Computed values

With DFT (r2SCAN), we obtain for MoPt2-type WPt2 a reflectivity at 58.4 nm (TDDFT) of 29.8 %, a reflectivity at 30.4 nm (TDDFT) of 1.41 %, a TD-DFT optical penetration depth δ_p at λ = 58.4 nm of 4.0 nm and a TD-DFT optical penetration depth δ_p at λ = 30.4 nm of 11.0 nm.
With DFT (r2SCAN), we obtain for TcAl3B8 (Fmmm) a reflectivity at 58.4 nm (TDDFT) of 44.9 %, a reflectivity at 30.4 nm (TDDFT) of 0.67 %, a TD-DFT optical penetration depth δ_p at λ = 58.4 nm of 8.9 nm and a TD-DFT optical penetration depth δ_p at λ = 30.4 nm of 60.5 nm.
With DFT (LDA), we obtain for Al3BS6 (P1) a reflectivity at 58.4 nm (TDDFT) of 11.0 %, a TD-DFT optical penetration depth δ_p at λ = 58.4 nm of 19.5 nm and a TD-DFT optical penetration depth δ_p at λ = 30.4 nm of 274.7 nm.
Calculations on cubic rubidium sulfide with DFT (LDA) yield a reflectivity at 58.4 nm (TDDFT) of 4.4 %, a reflectivity at 30.4 nm (TDDFT) of 0.34 %, a TD-DFT optical penetration depth δ_p at λ = 58.4 nm of 13.4 nm, a TD-DFT optical penetration depth δ_p at λ = 30.4 nm of 65.8 nm and an α⁻¹(30.4 nm)/α⁻¹(58.4 nm) of 4.9.